Calculated properties

PdPtIr₂Si₄ (Pm, #6) / SevenNet-l3i5 (machine-learned potential) / lowest optical phonon at the zone centre (negative if imaginary) 33.62 cm⁻¹
Hg₂O (Pn3̄m, #224) / DFT-r2SCAN / lowest optical phonon at the zone centre (negative if imaginary) -270.1 cm⁻¹
HgGaSn2O6 (R3) / SevenNet-0 (machine-learned potential) / lowest optical phonon at the zone centre (negative if imaginary) 66.38 cm⁻¹
Nb₂V₂HfN₅ (R3m, #160) / PET-MAD-S 1.6 (machine-learned potential) / lowest optical phonon at the zone centre (negative if imaginary) 86.79 cm⁻¹
SiGe (Pmma), +0.5% biaxial strain in the (001) plane / Tersoff (force field) / lowest optical phonon at the zone centre (negative if imaginary) 179.0 cm⁻¹
WMo2 (Fmmm), +1.5% biaxial strain in the (001) plane / DFT-PBE / lowest optical phonon at the zone centre (negative if imaginary) 128.8 cm⁻¹
WSnO₅ (Pmn2₁, #31) / MACE-MPA-0 (machine-learned potential) / lowest optical phonon at the zone centre (negative if imaginary) 31.04 cm⁻¹
Al₃CuAg (P3m1, #156) / PET-OMat-S (machine-learned potential) / lowest optical phonon at the zone centre (negative if imaginary) 36.39 cm⁻¹
TaN (P6₃/mmc, #194), lattice parameters set to ZrN values / PET-OMAD-S (machine-learned potential) / lowest optical phonon at the zone centre (negative if imaginary) 64.80 cm⁻¹
TiRuSnLaO₆ (F4̄3m, #216) / SevenNet-0 (machine-learned potential) / lowest optical phonon at the zone centre (negative if imaginary) -199.6 cm⁻¹
Y2ScAlN4 (Cm) / DFT-PBEsol / lowest optical phonon at the zone centre (negative if imaginary) 137.8 cm⁻¹
CsCl-type MoTa, +1.5% (111) biaxial strain / EAM (force field) / lowest optical phonon at the zone centre (negative if imaginary) 161.3 cm⁻¹
InTlP₂ (R3m, #160) / MACE-MPA-0 (machine-learned potential) / lowest optical phonon at the zone centre (negative if imaginary) 45.74 cm⁻¹
VTaSi₂ (R3̄m, #166) / MACE-MPA-0 (machine-learned potential) / lowest optical phonon at the zone centre (negative if imaginary) 149.2 cm⁻¹
SnGe₁₁ (P3m1, #156) / PET-OMAD-S (machine-learned potential) / lowest optical phonon at the zone centre (negative if imaginary) 31.93 cm⁻¹
Na₂O (Pn3̄m, #224), lattice parameters set to Ag₂O values / DFT (LDA) / lowest optical phonon at the zone centre (negative if imaginary) -152.6 cm⁻¹